First-principles data

With r²SCAN, we obtain for Ni7Ge [Fm-3m, cubic] a minimum site-exchange energy of two unlike atoms of 0.36 eV.